r²SCAN predicts that Al<sub>5</sub>P<sub>4</sub>Sb in Imm2 has a formation energy of -0.61 eV/atom.
GGA-PBEsol predicts that Cu<sub>2</sub>ZnSiS<sub>3</sub>Se in Cm has a formation energy of -0.54 eV/atom.
r²SCAN predicts that rubidium silver bromide (RbAgBr<sub>2</sub>) in P4/nmm has a formation energy of -1.30 eV/atom.
MACE-MPA-0 (machine-learned potential) predicts that intermetallic RuNi<sub>3</sub>Al<sub>4</sub> in P4/mmm has a formation energy of -0.67 eV/atom.
r²SCAN predicts that intermetallic LiSrBi in P4/nmm has a formation energy of -1.01 eV/atom.
GGA-PBEsol predicts that intermetallic Mg<sub>2</sub>ZnNi in P4/mmm has a formation energy of -0.08 eV/atom.
GGA-PBEsol gives Al<sub>4</sub>NP<sub>2</sub>As in Pmm2 a formation energy of -0.56 eV/atom.
r²SCAN predicts that Sn<sub>3</sub>SeTe<sub>2</sub> in Immm has a formation energy of -0.30 eV/atom.
MS-PBEl predicts that Rb<sub>2</sub>TeO<sub>2</sub>F<sub>4</sub> in I4/m has a formation energy of -2.03 eV/atom.
SevenNet-l3i5 (machine-learned potential) predicts that BaLi<sub>2</sub>SiTe<sub>3</sub>Se in Cm has a formation energy of -0.97 eV/atom.
PET-OMat-S (machine-learned potential) predicts that intermetallic Fe<sub>4</sub>Ga<sub>3</sub> in I4/mmm has a formation energy of -0.07 eV/atom.
r²SCAN gives SrSnN in P4/nmm a formation energy of -0.58 eV/atom.
DFT-LDA predicts that intermetallic SrPdZn<sub>4</sub> in F-43m (remark: doubtful: it includes the strain energy of another functional's geometry) has a formation energy of -0.28 eV/atom.
PET-OMAD-S (machine-learned potential) predicts that monoclinic Hg2CdTeSSe in P21 has a formation energy of -0.28 eV/atom.
mBEEF gives PbSbNO<sub>2</sub> in Ima2 a formation energy of -0.60 eV/atom.
r²SCAN predicts that intermetallic CaScCu<sub>2</sub>Al<sub>2</sub> in P-3m1 has a formation energy of -0.38 eV/atom.